Computed values

We ran ωB97M-V/SMD//B3LYP-D4 on the second transition state in the aqueous cleavage of the Si-Si bond of SiHF-Si on an edge of a ten-atom cage cut from silicon and capped with H, as on a (100) face (a cluster model of silicon) by water (3 further explicit waters, in pure water, associative path; at this point: Si-Si breaks) and found that its Si-Si Wiberg bond order (bond to the leaving group) is 0.09, its intrinsic atomic orbital charge on the central Si is 1.28 e and its intrinsic atomic orbital charge on the leaving Si is -0.41 e. We ran ωB97M-V/SMD//B3LYP-D4 on the second transition state in the aqueous cleavage of the Si-Si bond of SiH2(OH)-SiH(SiH3)2 (a cluster model of silicon) by HF (3 further explicit waters, etchant at 1 mol/L, associative path; at this point: Si-Si breaks) and found that its Si-Si Wiberg bond order (bond to the leaving group) is 0.12, its intrinsic atomic orbital charge on the central Si is 1.41 e and its intrinsic atomic orbital charge on the leaving Si is -0.43 e. We ran ωB97M-V/SMD//B3LYP-D4 on the second transition state in the aqueous oxidation of the Si-Si bond of Si(BH3⁻)(SiH3)(OH)-SiH3 (a cluster model of silicon with boron) by HO2⁻ (3 further explicit waters, etchant at 1 mol/L, multistep oxidation; at this point: Si-O forms, Si-Si breaks and O-O breaks) (remark: continuum solvation is poor at so high a charge) and found that its Si-Si Wiberg bond order (bond to the leaving group) is 0.76, its intrinsic atomic orbital charge on the central Si is 0.63 e, its intrinsic atomic orbital charge on the leaving Si is 0.55 e and its Si-O Wiberg bond order (forming bond) is 0.12. We ran ωB97M-V/SMD//B3LYP-D4 on the first intermediate in the aqueous cleavage of the Si-Si bond of SiH3-SiH3 (a cluster model of silicon) by F⁻ with NH4⁺ (3 further explicit waters, etchant at 1 mol/L, its parts already together, associative path; at this point: adduct) and found that its Si-Si Wiberg bond order (bond to the leaving group) is 0.98, its intrinsic atomic orbital charge on the central Si is 0.54 e, its intrinsic atomic orbital charge on the leaving Si is 0.34 e and its Si-F Wiberg bond order (new bond) is 0.24. When the first transition state in the aqueous cleavage of the Si-Si bond of SiH(SiH3)2-SiH3 (a cluster model of silicon) by water (helped by NH3) (3 further explicit waters, etchant at 1 mol/L, associative path; at this point: Si-O forms) is calculated with ωB97M-V/SMD//B3LYP-D4, the Si-Si Wiberg bond order (bond to the leaving group) is 0.98, the intrinsic atomic orbital charge on the central Si is 0.14 e, the intrinsic atomic orbital charge on the leaving Si is 0.39 e and the Si-O Wiberg bond order (forming bond) is 0.20. We ran ωB97M-V/SMD//B3LYP-D4 on the third intermediate in the aqueous oxidation of the Si-Si bond of Si(SiH3)2F-SiH3 (a cluster model of silicon) by HO2⁻ (3 further explicit waters, etchant at 1 mol/L, multistep oxidation; at this point: adduct) and found that its Si-Si Wiberg bond order (bond to the leaving group) is 0.93, its intrinsic atomic orbital charge on the central Si is 0.60 e, its intrinsic atomic orbital charge on the leaving Si is 0.35 e and its Si-O Wiberg bond order (new bond) is 0.44. We ran ωB97M-V/SMD//B3LYP-D4 on the first intermediate in the aqueous cleavage of the Si-Si bond of Si(SiH3)(OH)2-SiH3 (a cluster model of silicon) by NH2O⁻ (3 further explicit waters, etchant at 1 mol/L, associative path; at this point: adduct) and found that its Si-Si Wiberg bond order (bond to the leaving group) is 0.89, its intrinsic atomic orbital charge on the central Si is 1.11 e and its intrinsic atomic orbital charge on the leaving Si is 0.29 e. We ran ωB97M-V/SMD//B3LYP-D4 on the second transition state in the aqueous oxidation of the Si-Si bond of SiH(SiH3)2-SiH3 (a cluster model of silicon) by H2O2 with NH3 (3 further explicit waters, etchant at 1 mol/L, its parts already together, multistep oxidation; at this point: Si-O forms, Si-Si breaks, O-O breaks and H transfer) and found that its Si-Si Wiberg bond order (bond to the leaving group) is 0.65, its intrinsic atomic orbital charge on the central Si is -0.02 e, its intrinsic atomic orbital charge on the leaving Si is 0.69 e and its Si-O Wiberg bond order (forming bond) is 0.19. We ran ωB97M-V/SMD//B3LYP-D4 on the first transition state in the aqueous cleavage of the Si-Si bond of Si(OH)3-SiH3 (a cluster model of silicon) by water (helped by F⁻) (3 further explicit waters, etchant at 1 mol/L, associative path; at this point: Si-O forms) and found that its Si-Si Wiberg bond order (bond to the leaving group) is 0.90, its intrinsic atomic orbital charge on the central Si is 1.53 e, its intrinsic atomic orbital charge on the leaving Si is 0.29 e and its Si-O Wiberg bond order (forming bond) is 0.21. We ran ωB97M-V/SMD//B3LYP-D4 on the second transition state in the aqueous oxidation of the Si-Si bond of Si(SiH3)2(OH)-SiH3 (a cluster model of silicon) by H2O2 with NH3 (3 further explicit waters, etchant at 1 mol/L, its parts already together, multistep oxidation; at this point: Si-O forms, Si-Si breaks, O-O breaks and H transfer) and found that its Si-Si Wiberg bond order (bond to the leaving group) is 0.69, its intrinsic atomic orbital charge on the central Si is 0.76 e and its intrinsic atomic orbital charge on the leaving Si is 0.26 e. When the intermediate in the aqueous oxidation of the Si-Si bond of Si(OH)3-SiH3 (a cluster model of silicon) by H2O2 with HF (3 further explicit waters, etchant at 1 mol/L, its parts already together, multistep oxidation; at this point: adduct) is calculated with ωB97M-V/SMD//B3LYP-D4, the Si-Si Wiberg bond order (bond to the leaving group) is 0.84, the intrinsic atomic orbital charge on the central Si is 1.52 e and the intrinsic atomic orbital charge on the leaving Si is 0.28 e. When the second transition state in the aqueous cleavage of the Si-Si bond of Si(SiH3)F2-SiH3 (a cluster model of silicon) by HF (4 further explicit waters, etchant at 1 mol/L, associative path; at this point: Si-Si breaks and 2 H transfers) is calculated with ωB97M-V/SMD//B3LYP-D4, the Si-Si Wiberg bond order (bond to the leaving group) is 0.04, the intrinsic atomic orbital charge on the central Si is 1.65 e and the intrinsic atomic orbital charge on the leaving Si is -0.21 e. When the intermediate in the aqueous oxidation of the Si-Si bond of Si(SiH3)2(OH)-SiH3 (a cluster model of silicon) by H2O2 (2 further explicit waters, etchant at 1 mol/L, multistep oxidation; at this point: adduct) is calculated with ωB97M-V/SMD//B3LYP-D4, the Si-Si Wiberg bond order (bond to the leaving group) is 0.90, the intrinsic atomic orbital charge on the central Si is 0.69 e and the intrinsic atomic orbital charge on the leaving Si is 0.32 e. We ran ωB97M-V/SMD//B3LYP-D4 on the second transition state in the aqueous oxidation of the Si-Si bond of SiH2(OH)-Si(GeH3)3 (a cluster model of SiGe) by HO2⁻ (3 further explicit waters, etchant at 1 mol/L, multistep oxidation; at this point: Si-O forms, Si-Si breaks, O-O breaks and H transfer) and found that its Si-Si Wiberg bond order (bond to the leaving group) is 0.61, its intrinsic atomic orbital charge on the central Si is 1.09 e and its intrinsic atomic orbital charge on the leaving Si is -0.08 e. We ran ωB97M-V/SMD//B3LYP-D4 on the first transition state in the aqueous oxidation of the Si-Si bond of Si(SiH3)2(OH)-SiH3 (a cluster model of silicon) by H2O2 (1 further explicit water, etchant at 1 mol/L, multistep oxidation; at this point: Si-O forms and 2 H transfers) and found that its Si-Si Wiberg bond order (bond to the leaving group) is 0.91, its intrinsic atomic orbital charge on the central Si is 0.69 e, its intrinsic atomic orbital charge on the leaving Si is 0.32 e and its Si-O Wiberg bond order (forming bond) is 0.41. We ran ωB97M-V/SMD//B3LYP-D4 on the first transition state in the aqueous cleavage of the Si-Si bond of Si(OH)3-SiH3 (a cluster model of silicon) by water (helped by HF) (3 further explicit waters, etchant at 1 mol/L, associative path; at this point: Si-O forms) and found that its Si-Si Wiberg bond order (bond to the leaving group) is 0.91, its intrinsic atomic orbital charge on the central Si is 1.51 e, its intrinsic atomic orbital charge on the leaving Si is 0.34 e and its Si-O Wiberg bond order (forming bond) is 0.18. We ran ωB97M-V/SMD//B3LYP-D4 on the second intermediate in the aqueous cleavage of the Si-Si bond of Si(OH)3-SiH3 (a cluster model of silicon) by water (2 further explicit waters, in pure water, associative path; at this point: adduct) and found that its Si-Si Wiberg bond order (bond to the leaving group) is 0.82, its intrinsic atomic orbital charge on the central Si is 1.56 e and its intrinsic atomic orbital charge on the leaving Si is 0.18 e. When the second transition state in the aqueous cleavage of the Si-Si bond of Si(OH)2F-SiH3 (a cluster model of silicon) by OH⁻ (3 further explicit waters, etchant at 1 mol/L, associative path; at this point: Si-Si breaks) is calculated with ωB97M-V/SMD//B3LYP-D4, the Si-Si Wiberg bond order (bond to the leaving group) is 0.30, the intrinsic atomic orbital charge on the central Si is 1.87 e and the intrinsic atomic orbital charge on the leaving Si is -0.22 e. We ran ωB97M-V/SMD//B3LYP-D4 on the intermediate in the aqueous cleavage of the Si-Si bond of Si(OH)3-SiH3 (a cluster model of silicon) by H2F3⁻ (3 further explicit waters, etchant at 1 mol/L, associative path; at this point: adduct) and found that its Si-Si Wiberg bond order (bond to the leaving group) is 0.86, its intrinsic atomic orbital charge on the central Si is 1.56 e, its intrinsic atomic orbital charge on the leaving Si is 0.25 e and its Si-F Wiberg bond order (new bond) is 0.45. When the first intermediate in the aqueous cleavage of the Si-Si bond of Si(OH)3-SiH3 (a cluster model of silicon) by F⁻ (2 further explicit waters, etchant at 1 mol/L, associative path; at this point: adduct) is calculated with ωB97M-V/SMD//B3LYP-D4, the Si-Si Wiberg bond order (bond to the leaving group) is 0.86, the intrinsic atomic orbital charge on the central Si is 1.57 e, the intrinsic atomic orbital charge on the leaving Si is 0.25 e and the Si-F Wiberg bond order (new bond) is 0.42. When the first transition state in the aqueous cleavage of the Si-Si bond of SiH2(SiH3)-SiH3 (a cluster model of silicon) by H2F3⁻ (3 further explicit waters, etchant at 1 mol/L, associative path; at this point: Si-F forms and 2 H transfers) is calculated with ωB97M-V/SMD//B3LYP-D4, the Si-Si Wiberg bond order (bond to the leaving group) is 0.99, the intrinsic atomic orbital charge on the central Si is 0.40 e, the intrinsic atomic orbital charge on the leaving Si is 0.36 e and the Si-F Wiberg bond order (forming bond) is 0.18. When the second transition state in the aqueous oxidation of the Si-Si bond of Si(SiH3)F2-SiH3 (a cluster model of silicon) by peracetic acid with HF (3 further explicit waters, etchant at 1 mol/L, its parts already together, multistep oxidation; at this point: Si-O forms, Si-Si breaks, O-O breaks and H transfer) is calculated with ωB97M-V/SMD//B3LYP-D4, the Si-Si Wiberg bond order (bond to the leaving group) is 0.76, the intrinsic atomic orbital charge on the central Si is 1.23 e and the intrinsic atomic orbital charge on the leaving Si is 0.36 e. When the first transition state in the aqueous cleavage of the Si-Si bond of SiH2(OH)-SiH2PH2 (a cluster model of phosphorus-doped silicon) by HF2⁻ (3 further explicit waters, etchant at 1 mol/L, associative path; at this point: Si-F forms and 2 H transfers) is calculated with ωB97M-V/SMD//B3LYP-D4, the Si-Si Wiberg bond order (bond to the leaving group) is 0.94, the intrinsic atomic orbital charge on the central Si is 0.90 e, the intrinsic atomic orbital charge on the leaving Si is 0.33 e and the Si-F Wiberg bond order (forming bond) is 0.16. When the second transition state in the aqueous oxidation of the Si-Si bond of SiH(OH)-SiH2 in the ring SiH(OH)(SiH2)4 (a cluster model of amorphous silicon) by H2O2 (3 further explicit waters, etchant at 1 mol/L, multistep oxidation; at this point: Si-O forms, Si-Si breaks, O-O breaks and H transfer) is calculated with ωB97M-V/SMD//B3LYP-D4, the Si-Si Wiberg bond order (bond to the leaving group) is 0.68, the intrinsic atomic orbital charge on the central Si is 0.85 e and the intrinsic atomic orbital charge on the leaving Si is 0.16 e.